DFT results

- Fd-3m NdPt2(110) on Amm2 KNbO3(010): r²SCAN+rVV10 (remark: this method failed a lab check: work of separation) ideal work of separation 1.53 J m⁻²
- TaS2/monolayer GeSe: r²SCAN+rVV10 with HSE06 band edges (remark: this method failed a lab check: a barrier's change between two contacts, against spectra) electron barrier height 1.847 eV, hole barrier height 0.023 eV
- tetragonal BaTiO3(110)/cubic BAs(110): r²SCAN+rVV10 ideal work of separation 1.51 J m⁻², minimum atom–atom distance between film and substrate 1.42 Å, dipole-induced potential shift at the interface -1.86 eV
- a-Hf0.8Y0.2O1.38N0.35/4H-SiC insulator-semiconductor interface: dielectric-dependent PBE0 (remark: a learned potential made the glass) theoretical dielectric film band gap (Eg) 4.762 eV
- C in place of Si at the interface of NiSi(212) on Si(001), 1.69×10¹⁴ per cm²: HSE06 (remark: another sort of site lies lower; the contact is strongly strained; an idealized interface; the same calculation in r2SCAN failed its lab check) segregation energy from bulk Si -0.34 eV, segregation energy from bulk NiSi -2.65 eV, partitioning energy (bulk NiSi minus bulk Si) 2.31 eV
- trigonal BaMg2Sb2(10-11) with a monoclinic LaTaO4(001) overlayer: r²SCAN+rVV10 with HSE06 band edges valence band offset ΔEv (positive if lower in BaMg2Sb2) -4.21 eV, conduction band offset ΔEc (positive if lower in BaMg2Sb2) -0.37 eV
- Mo(110) deposited on TiN(001) (rock salt type): r²SCAN+rVV10 ideal work of separation 2.71 J m⁻², work of adhesion (capped at twice the metal surface energy) 2.71 J m⁻², Young contact angle θY 101 degrees, interfacial distance 2.31 Å
- a-HfSiO4 covered by crystalline TaTiN2, with 7 interfacial O atoms per nm²: r²SCAN with HSE06 band edges (remark: a learned potential made the glass; doubtful) hole barrier height 3.587 eV
- B3 AlSb(100) with a cubic InAs(100) overlayer, lattice match 2: r²SCAN+rVV10 with HSE06 band edges valence band offset ΔEv (positive if lower in AlSb) -0.13 eV [expt.: the interface of AlSb with InAs: valence band offset = 0.18 eV (in size, film, strained InAs grown on AlSb, X-ray photoemission spectroscopy)]
- ZnSe(001) covered by Na: r²SCAN interfacial energy γ -2.37 J m⁻²
- Fm-3m CdO(100) on Amm2 KNbO3(010): r²SCAN+rVV10 with HSE06 band edges valence band offset ΔEv (positive if lower in KNbO3) 0.60 eV, conduction band offset ΔEc (positive if lower in KNbO3) -1.81 eV
- PtTe2/ZnPS3 van der Waals heterostructure: r²SCAN+rVV10 with HSE06 band edges conduction band offset ΔEc (positive if lower in ZnPS3) -0.532 eV
- Ni(001) deposited on KCl(001) (rock salt type): r²SCAN+rVV10 (remark: this method failed a lab check: a work of adhesion's change between two substrates) ideal work of separation 0.50 J m⁻², work of adhesion (capped at twice the metal surface energy) 0.50 J m⁻², Young contact angle θY 146 degrees
- body-centered cubic K(111)/hexagonal TlInS2(0001): r²SCAN+rVV10 (remark: this method failed a lab check: work of separation) ideal work of separation 0.84 J m⁻²
- interfacial W_Ti in TiSi(111)/Si(001), 1.12×10¹⁴ per cm²: HSE06 (remark: an idealized interface; the same calculation in r2SCAN failed its lab check) substitutional impurity energy on the titanium site in the second atomic plane of TiSi, referenced to the principal interface site 0.00 eV, site energy when replacing titanium in the interior of TiSi, with the main interface site taken as zero 0.50 eV
- α-Co2Si(101)/monoclinic La2Si2O7(001): r²SCAN+rVV10 minimum atom–atom distance between film and substrate 1.87 Å, dipole-induced potential shift at the interface 0.99 eV
- Cd(0001) deposited on TiSi(210) (FeB type): r²SCAN+rVV10 ideal work of separation 1.30 J m⁻², work of adhesion (capped at twice the metal surface energy) 0.92 J m⁻², Young contact angle θY 0 degrees, interfacial distance 2.35 Å
- B1 ErAs(100)/cubic InAs(100): r²SCAN+rVV10 (remark: this method failed a lab check: work of separation) ideal work of separation 0.69 J m⁻²
- hexagonal WSe2(0001)/chalcopyrite CuBS2(110): r²SCAN+rVV10 ideal work of separation 0.28 J m⁻², minimum atom–atom distance between film and substrate 3.32 Å, dipole-induced potential shift at the interface 0.05 eV
- β-Al1.5In0.25Ga0.25O3/β-(AlxGa1−x)2O3 (x = 0.375) heterojunction, (010) orientation, at the in-plane lattice constant of β-Ga2O3: a dielectric-dependent hybrid + spin-orbit coupling (remark: this method failed a lab check: barrier for holes) valence band offset ΔEv (positive if lower in β-Al0.75Ga1.25O3) -0.197 eV
- Fd-3m LiGa(111) on P-6m2 GaSe(0001): r²SCAN+rVV10 (remark: this method failed a lab check: work of separation) ideal work of separation 0.35 J m⁻²
- bixbyite Lu2O3(100)/orthorhombic GeAsSe(001): r²SCAN+rVV10 ideal work of separation 0.90 J m⁻², minimum atom–atom distance between film and substrate 1.80 Å, dipole-induced potential shift at the interface -0.89 eV
- orthorhombic NiSi(011)/trigonal AgScSe2(10-10): r²SCAN+rVV10 (remark: this method failed a lab check: work of separation) ideal work of separation 1.25 J m⁻²
- tetragonal Sr4As2O(001) with a tetragonal Ga2AsP(001) [zincblende (100)] overlayer: r²SCAN+rVV10 with HSE06 band edges valence band offset ΔEv (positive if lower in Sr4As2O) 0.21 eV, conduction band offset ΔEc (positive if lower in Sr4As2O) 0.22 eV